First-principles data

crystal	space group	system	method	remark	result
iridium cluster (n = 6) on a bare WC(0001) substrate with an tungsten-terminated surface	-	adsorption only, no surface reaction	RPBE	the same calculation in r2SCAN+rVV10 missed its lab check; a larger cell may hold a lower, longer shape	energy of the heaped or upright form less the flat-lying form 2.34 eV
adlayer of Cp on Ni-terminated δ-Ni2Si(100) (axes b < a < c)	-	periodic surface cell of 1.57 square nanometres	rev-vdW-DF2	not checked against measurements	mean reaction energy per adsorbate for forming the adlayer from CH4(g) and H2(g), at 0.6 nm⁻² 4.47 eV; mean reaction energy per adsorbate for forming the adlayer from CH4(g) and H2(g), at 1.3 nm⁻² 4.51 eV; mean reaction energy per adsorbate for forming the adlayer from CH4(g) and H2(g), at 1.9 nm⁻² 4.53 eV; mean reaction energy per adsorbate for forming the adlayer from CH4(g) and H2(g), at 2.5 nm⁻² 4.78 eV; mean reaction energy per adsorbate for forming the adlayer from CH4(g) and H2(g), at 3.2 nm⁻² 5.01 eV; mean reaction energy per adsorbate for forming the adlayer from CH4(g) and H2(g), at 3.8 nm⁻² 5.29 eV
O interstitial in amorphous In-Zn-O (In:Zn = 1:3)	-	at a site where it rests at charge 0 as a peroxide ion, with O bonded to Zn at 2.00 Å, Zn at 2.08 Å, Zn at 2.22 Å, and O bonded to Zn at 2.04 Å, In at 2.13 Å, Zn at 2.13 Å, Fermi level at the conduction band minimum, against ½O2	HSE06 (relaxed in HSE06)	a learned potential made the glass; not checked against measurements, and a related check on crystals missed; one site in one model	energy of formation for charge state 0 1.00 eV; energy of formation for charge state -2 -0.19 eV
monoclinic hafnium dioxide	P2_1/c	nitrogen–hydrogen complex (N_O–H_i), charge +1, spin 1/2, on the O site with 3 Hf at a mean 2.08 Å, about C1 symmetry, nucleus: Hf with 6 O at 2.05 to 2.24 Å and 1 N at 2.17 Å, 2.17 Å from the atom with the most spin	HSE06 hybrid DFT	this charge is never the stable one	net unpaired spin inside the atomic Voronoi polyhedron -0.010 electrons; net s-electron spin within the atom's projector augmented-wave sphere -0.001 electrons; integrated d spin density inside the atomic PAW sphere -0.010 electrons
isolated He⁰–Ga⁰ atom pair	-	lowest-energy state found, separate α and β spatial orbitals	scalar-relativistic r2SCAN	-	expectation value of S² at a separation of 0.7 Å 0.76; expectation value of S² at a separation of 0.8 Å 0.76; expectation value of S² at a separation of 0.9 Å 0.76; expectation value of S² at a separation of 1 Å 0.76; expectation value of S² at a separation of 1.1 Å 0.76; expectation value of S² at a separation of 1.2 Å 0.76
gaseous IrH(cod)	-	cod: 1,5-cyclooctadiene	ωB97X-D3(BJ)	-	dipole moment 2.11 D
titanium monoaluminide (TiAl)	P4/mmm	V_Al–C complex, carbon with 4 Ti and 1 Al in its coordination shell	r2SCAN meta-GGA	run without spin, though r2SCAN would give the crystal moments	q_Bader(C) -2.20 e; QTAIM atomic basin volume of C 15.5 Å³
TaF5(ads) → TaF4(ads) + F(ads) on ε-TaN(10-11) (N termination)	-	-	r2SCAN+rVV10//rev-vdW-DF2	this method puts whole depositions too far uphill	surface reaction energy ΔE, each adsorbate in its own cell -1.05 eV